First-principles data

- gas-phase reaction Si(CH3)3(N(CH3)2) + SiH(OSiH3)3 → Si(CH3)3(Si(OSiH3)3) + HN(CH3)2, second reactant: a molecular model of a hydride; surface modeled: silica: PBE0-D3(BJ)//ωB97X-D3(BJ) (remark: not checked against measurements) ΔH‡(298 K) relative to separated reactants on the singlet surface 170.8 kJ mol⁻¹
- Cu adatom defect in free-standing monolayer WSe2 (2H phase): dielectric-dependent range-separated hybrid r2SCAN (remark: such values missed their lab check) (1+/0) donor level above the valence band 1.40 eV, (1+/0) donor level below the conduction band 1.18 eV, (+1/0) charge transition level relative to the vacuum level -4.37 eV, (0/1-) acceptor level above the valence band 2.42 eV, (0/1-) acceptor level below the conduction band 0.16 eV, (0/-1) charge transition level relative to the vacuum level -3.35 eV
- amorphous HfO2 and amorphous SiO2 between TiN(001) electrodes with 1.7 more O per nm², Ti atom (bonded to 5 N at 2.02 to 2.16 Å and 1 F at 2.23 Å; bonded to the added F; in the electrode's outer plane against the amorphous SiO2) at F on O's site (2.1 Å into the amorphous SiO2 from the electrode's outer plane) in a stack: r2SCAN ΔSCF (remark: atoms' shifts narrowly missed their lab check; one small model of the interface) XPS binding energy of Ti 2p3/2 with respect to the Fermi level, calibrated to a single experimental line 455.40 eV, Ti 2p CLS vs. the average BE in the defect-free electrode interior 0.28 eV
- isolated slab with 12 metal-atom layers built from bulk ferroelectric Pca21 HfO2 in the (001) orientation, polar axis [001], no adsorbates, faces labeled by the initial (as-cut) polarization direction: r2SCAN+rVV10 (remark: not checked against measurements; the film left that phase as it relaxed, and what it became depends on the search; the phase may yet survive in DFT; a lower form may have been missed) surface excess energy per unit area relative to the parent crystal, averaged over both sides 2.140 J/m2, ΔE vs. bulk monoclinic (P21/c) 336.4 meV per cation, vacuum level of the positively polarized surface relative to the negatively polarized surface 0.02 eV
- interstitial oxygen in amorphous indium gallium zinc oxide (In:Ga:Zn = 3:1:2), peroxide dumbbell when relaxed at charge 0, O–Ga 1.92 Å and O–Zn 1.98 Å at one end, O–Ga 2.02/2.09 Å at the other: DD-PBE0 (remark: a learned potential made the glass; not checked against measurements, and a related check on crystals missed; a single hole may be bound too weakly; one site in one model) (0/1-) acceptor level below the conduction band 0.07 eV, (1-/2-) double acceptor level below the conduction band 1.75 eV, (0/1-) acceptor level above the valence band 2.86 eV, (1-/2-) double acceptor level above the valence band 1.19 eV
- C in place of one Ni atom in the top plane of the ferromagnetic Ni(111) surface, C shifts off the site during geometry optimization: rev-vdW-DF2 (remark: this method missed its lab check on pure metals) formation energy of substitutional C from gaseous CH4, yielding 2 H2(g) and ferromagnetic bulk Ni 2.40 eV, seg. energy (ref. like site at depth 4.0 Å, negative favors this site) -0.72 eV
- wurtzite beryllium monoxide, P on the Be site, charge state +3, free-carrier scattering neglected, defect concentration 1 × 10²⁰ cm⁻³, directionally averaged: PBEsol (partly with r2SCAN force constants) + T-matrix and Boltzmann transport (remark: the same calculation in r2SCAN missed its lab check on dopants that give free carriers; the defect's scattering is probably a little low; from a small supercell, whose images affect the defect strongly; the force constants are rough) phonon thermal conductivity at 300 K with mean free paths limited to 20 nm by boundary scattering 37.1 W/m-K, phonon thermal conductivity at 300 K with mean free paths limited to 100 nm by boundary scattering 70.3 W/m-K, phonon thermal conductivity at 300 K with mean free paths limited to 1000 nm by boundary scattering 111 W/m-K
- RuCp2 adsorbed on bare InP(110), molecularly adsorbed at 0.68 per nm²: r2SCAN+rVV10 min. d(C–In), adsorbate C to surface In 2.72 Å, largest Δd(C-C) on adsorption 0.018 Å, largest change in Ru-C bond length on adsorption -0.016 Å
- isolated Zr atom on substrate-free 1H-NbS2 single layer with a through-thickness S divacancy, one S atom missing from each face at the same lateral site: RPBE on rev-vdW-DF2 geometries (remark: the same calculation in r2SCAN+rVV10 missed its lab check) ΔE_TS for atom permeation, referenced to the gas-phase atom -4.70 eV, transition-state energy for passing through the sheet, relative to an adatom on the pristine sheet 2.41 eV
- bcc Mo(211) with one adsorbed Mo atom per cell, 146 Å² surface cell: r²SCAN avg. Mo-Mo bond length (added atom to substrate) 2.77 Å
- neutral In atom interacting with a second neutral In atom in vacuum, minimum-energy electronic state among those found: scalar-relativistic r2SCAN energy of the highest occupied orbital at an internuclear distance of 1.4 Å -5.53 eV, energy of the highest occupied orbital at an internuclear distance of 1.5 Å -5.58 eV, energy of the highest occupied orbital at an internuclear distance of 1.6 Å -5.37 eV, energy of the highest occupied orbital at an internuclear distance of 1.8 Å -5.03 eV, energy of the highest occupied orbital at an internuclear distance of 2 Å -4.76 eV, energy of the highest occupied orbital at an internuclear distance of 2.2 Å -4.51 eV
- HfO2 (polar orthorhombic Pca2₁) doped with Sr on 3.12% of the cation sublattice and charge-balanced by vacancies on 1.56% of O sites, Hf31SrO63 SQS (one configuration), (001) film strained biaxially by +3%, collective polarization reversal with role reversal of polar and spacer layers: r2SCAN+rVV10 (remark: not checked against measurements; the path passes a structure below both polar states) ferroelectric switching energy barrier 9.8 meV per formula unit
- orthorhombic rhodium monosilicide (space group Pnma, #62), disorder due to antisite defects, long-range atomic order 0.90, ordered limit 1, random limit 0: GGA-PBEsol (remark: a cell changed shape, which a film might not allow) RMS atomic displacement from lattice sites 0.21 Å, largest principal strain against the perfect crystal at equal volume (in any cell, uncertain by up to 2 points) 4.5 %
- Sc(Me-amd)3 adsorbed on Al/Sc-terminated Al3Sc(111), Me-amd: N,N'-dimethylacetamidinate: detailed balance with unit sticking on r2SCAN+rVV10//rev-vdW-DF2 (remark: the same calculation in rev-vdW-DF2 missed its lab check on binding energies) log10 of the desorption rate constant in s⁻¹ at 200 °C -5.1, log10 of the desorption rate constant in s⁻¹ at 300 °C -0.2, log10 of the desorption rate constant in s⁻¹ at 400 °C 3.2
- hexagonal gallium mononitride, vacant Ga site neighboring Mn on the Ga site, total magnetic moment 4 μB for q = +1 and 5 μB for q = 0: HISS (remark: the spin is unsure) generalized coordinate change ΔQ, charge states +1/0 1.58 amu^½ Å, ΔR_max between charge states +1 and 0 0.15 Å
- non-crystalline In–Ga–Zn oxide with [In]:[Ga]:[Zn] = 4:2:3, Zn atom (bonded to 5 O; to 4 O without the defect; 2.48 Å from the defect) at interstitial H (charge +1; as a hydroxyl; nearest metals Zn at 2.5 Å, Zn at 2.5 Å, In at 2.5 Å, Ga at 2.8 Å and Ga at 2.8 Å): LAK on r2SCAN geometries (remark: such values missed their lab check; a learned potential made the glass) ⁶⁷Zn quadrupolar coupling constant C_Q 30.8 MHz